Simulation summary

amorphous multicomponent oxide with In, Ga and Zn cations in a mole ratio of 1:4:1, O atom (bonded to 3 Ga; 3.02 Å from the defect) at an O vacancy holding one H (charge -1; as H on metal; the missing O was bonded to 3 Ga; nearest metals Ga at 1.5 Å, Ga at 2.1 Å, Ga at 2.4 Å, Ga at 3.7 Å and Ga at 3.8 Å) by LAK on r²SCAN geometries (remark: such values missed their lab check; a learned potential made the glass; metals trap two of the electrons, and in HSE06 such forms are almost never as stable as charge +1) → NQCC C_Q for ¹⁷O 5.63 MHz
amorphous In-Ga-Zn oxide (In:Ga:Zn = 3:2:1), O atom (bonded to 3 In and 1 Ga; 3.53 Å from the defect) at interstitial H (charge -1; as a hydroxyl; nearest metals In at 2.5 Å, In at 2.6 Å, Ga at 2.6 Å, In at 2.6 Å and In at 2.8 Å) by DFT (r2SCAN) (remark: such values missed their lab check; a learned potential made the glass; it may ionize in a larger cell; metals trap two of the electrons, and in HSE06 such forms are almost never as stable as charge +1) → NQCC C_Q for ¹⁷O 1.56 MHz, asymmetry parameter η of the electric field gradient tensor 0.75
amorphous In-Zn oxide (In:Zn = 2:1), O atom (bonded to 3 In and 1 Zn at 2.03 to 2.20 Å), defect-free, quenched sample 8 by r²SCAN with semicore states (remark: such values missed their lab check; a learned potential made the glass) → NQCC C_Q for ¹⁷O -2.60 MHz
InGaZnO4 in the amorphous phase, O atom (bonded to 3 In and 1 Zn; 3.81 Å from the defect) at an O vacancy holding one H (charge -1; as H on metal; the missing O was bonded to 1 In, 1 Ga and 1 Zn; nearest metals Zn at 1.7 Å, In at 1.9 Å, Ga at 2.3 Å, Ga at 2.6 Å and Ga at 3.1 Å) by DFT (r2SCAN) (remark: such values missed their lab check; a learned potential made the glass; it may ionize in a larger cell; metals trap two of the electrons, and in HSE06 such forms are almost never as stable as charge +1) → NQCC C_Q for ¹⁷O -2.94 MHz, asymmetry parameter η of the electric field gradient tensor 0.81
amorphous GaZnO_x (Ga/Zn = 1/1), O atom (bonded to 2 Ga and 1 Zn; 2.89 Å from the defect) at interstitial H (charge +1; as a hydroxyl; nearest metals Ga at 2.4 Å, Ga at 2.5 Å, Ga at 2.6 Å, Zn at 2.9 Å and Zn at 3.1 Å) by HSE06 on r²SCAN geometries (remark: such values missed their lab check; a learned potential made the glass; includes a lasting rearrangement of the glass) → NQCC C_Q for ¹⁷O 5.82 MHz
amorphous InGaO_x (In/Ga = 2/1), O atom (bonded to 2 In and 1 Ga; 2.68 Å from the defect) at an O vacancy holding two H (charge 0; as two H on metals; the missing O was bonded to 2 In and 2 Ga; nearest metals Ga at 2.0 Å, Ga at 2.0 Å, In at 2.6 Å, In at 2.6 Å and Ga at 3.5 Å) by HSE06 on r²SCAN geometries (remark: such values missed their lab check; a learned potential made the glass) → NQCC C_Q for ¹⁷O 5.64 MHz
amorphous GaZnO_x (Ga/Zn = 2/1), O atom (bonded to 2 Ga and 1 Zn; 2.54 Å from the defect) at an O vacancy with one H 3.5 Å away (charge -1; as H on metal; the missing O was bonded to 2 Ga and 1 Zn; the metals nearest to the vacant site are Ga at 1.3 Å, Ga at 1.8 Å, Zn at 2.1 Å, Ga at 3.2 Å and Ga at 3.5 Å) by LAK on r²SCAN geometries (remark: such values missed their lab check; a learned potential made the glass; metals trap two of the electrons) → NQCC C_Q for ¹⁷O 4.01 MHz
amorphous multicomponent oxide with In, Ga and Zn cations in a mole ratio of 2:1:2, O atom (bonded to 1 In, 1 Ga and 2 Zn; 3.52 Å from the defect) at interstitial H (charge -1; as a hydroxyl; nearest metals Zn at 2.6 Å, Zn at 2.7 Å, In at 2.7 Å, Ga at 3.0 Å and Zn at 3.2 Å) by DFT (r2SCAN) (remark: such values missed their lab check; a learned potential made the glass; it may ionize in a larger cell; metals trap two of the electrons, and in HSE06 such forms are almost never as stable as charge +1; includes a lasting rearrangement of the glass) → NQCC C_Q for ¹⁷O -2.98 MHz, asymmetry parameter η of the electric field gradient tensor 0.34
amorphous InZnO_x (In/Zn = 5/1), O atom (bonded to 4 In; 3.90 Å from the defect) at an O vacancy (charge +2; the missing O was bonded to 4 In; nearest metals In at 2.3 Å, In at 2.7 Å, In at 2.7 Å, In at 2.8 Å and In at 3.4 Å) by HSE06 on r²SCAN geometries (remark: such values missed their lab check; a learned potential made the glass) → NQCC C_Q for ¹⁷O -3.13 MHz
amorphous multicomponent oxide with In, Ga and Zn cations in a mole ratio of 2:3:1, O atom (bonded to 2 In and 1 Ga; 3.58 Å from the defect) at an O vacancy (charge +2; the missing O was bonded to 1 In, 1 Ga and 1 Zn; nearest metals Zn at 1.7 Å, Ga at 1.9 Å, In at 2.3 Å, Ga at 3.5 Å and Ga at 3.8 Å) by LAK on r²SCAN geometries (remark: such values missed their lab check; a learned potential made the glass) → NQCC C_Q for ¹⁷O 5.99 MHz
amorphous In-Ga oxide (In:Ga = 3:1), O atom (bonded to 4 In; 2.44 Å from the defect) at two interstitial H from a split H2 (charge 0; as one H on metal and a hydroxyl; the metals nearest to either H are In at 1.9 Å, In at 2.4 Å, Ga at 2.4 Å, In at 2.5 Å and In at 2.9 Å) by DFT (r2SCAN) (remark: such values missed their lab check; a learned potential made the glass) → NQCC C_Q for ¹⁷O 2.48 MHz, asymmetry parameter η of the electric field gradient tensor 0.43
amorphous multicomponent oxide with In, Ga and Zn cations in a mole ratio of 3:1:1, O atom (bonded to 3 In and 1 Zn; 3.44 Å from the defect) at an O vacancy (charge +2; the missing O was bonded to 3 In and 1 Zn; nearest metals In at 2.5 Å, In at 2.6 Å, Zn at 2.7 Å, In at 2.9 Å and In at 3.4 Å) by HSE06 on r²SCAN geometries (remark: such values missed their lab check; a learned potential made the glass) → NQCC C_Q for ¹⁷O 2.12 MHz
amorphous multicomponent oxide with In, Ga and Zn cations in a mole ratio of 2:1:3, O atom (bonded to 2 In and 2 Zn; 3.00 Å from the defect) at interstitial H (charge -1; as H on metal; nearest metals Zn at 1.7 Å, Zn at 1.7 Å, Zn at 2.6 Å, Zn at 2.7 Å and Zn at 3.0 Å) by LAK on r²SCAN geometries (remark: such values missed their lab check; a learned potential made the glass; usually not the lowest form at this charge; includes a lasting rearrangement of the glass) → NQCC C_Q for ¹⁷O 2.13 MHz
amorphous InZnO_x (In/Zn = 1/2), O atom (bonded to 4 Zn at 1.93 to 2.02 Å), defect-free, melt-quenched sample 3 by LAK on r²SCAN geometries (remark: such values missed their lab check; a learned potential made the glass) → NQCC C_Q for ¹⁷O 1.85 MHz
amorphous Ga-Zn oxide (Ga:Zn = 1:2), O atom (bonded to 4 Zn; 2.86 Å from the defect) at an O vacancy (charge +2; the missing O was bonded to 1 Ga and 2 Zn; nearest metals Zn at 2.0 Å, Ga at 2.0 Å, Zn at 2.2 Å, Ga at 3.2 Å and Zn at 3.2 Å) by HSE06 on r²SCAN geometries (remark: such values missed their lab check; a learned potential made the glass; includes a lasting rearrangement of the glass) → NQCC C_Q for ¹⁷O 1.08 MHz
amorphous In-Zn oxide (In:Zn = 1:5), O atom (bonded to 4 Zn at 1.94 to 2.00 Å) (the highest in coupling of 3 such), defect-free, quenched sample 3 by LAK on r²SCAN geometries (remark: such values missed their lab check; a learned potential made the glass) → NQCC C_Q for ¹⁷O 2.73 MHz